| crystal | symmetry | system | functional | result |
|---|---|---|---|---|
| Cd2SnO4 | Pbam | Li substituting for Sn, 1 in 4 | DFT-HSE06 | calculated largest spacing between adjacent energy levels near the Fermi level 0.812 eV; calculated HOMO-LUMO energy gap ΔEHL 0.000 eV; total spin magnetic moment of the cell 3 Bohr magnetons; highest spin moment of any atom 0.541 Bohr magnetons |
| CuAlSTe | Cc | Se_Te center, sublattice concentration 1/10 | r2SCAN+D4 | calculated largest spacing between adjacent energy levels near the Fermi level 1.802 eV; calculated HOMO-LUMO energy gap ΔEHL 1.802 eV |
| CsSiTe3 | Cc | Bi_Te center (site 2 of 6), sublattice concentration 1/24 | DFT-HSE06 | calculated largest spacing between adjacent energy levels near the Fermi level 0.943 eV; calculated HOMO-LUMO energy gap ΔEHL 0.943 eV; total spin magnetic moment of the cell 1 Bohr magnetons; highest spin moment of any atom 0.313 Bohr magnetons |
| Cu6TaVTe8 | P-4m2 | neutral Ta-on-Te antisite (next to 3 Cu and 1 Ta), 32-atom cell | DFT-HSE06 | calculated largest spacing between adjacent energy levels near the Fermi level 0.852 eV; calculated HOMO-LUMO energy gap ΔEHL 0.852 eV; total spin magnetic moment of the cell 1 Bohr magnetons; highest spin moment of any atom 0.600 Bohr magnetons |